Computed values

At the RPA@r2SCAN level, GeC7 (No. 215) shows an alloy formation energy referenced to the Fd-3m phases of germanium and carbon of 683.3 meV per atom.
At the DFT-PBEsol level, HfMo2O (No. 65) shows a formation energy from the elements of -0.65 eV/atom.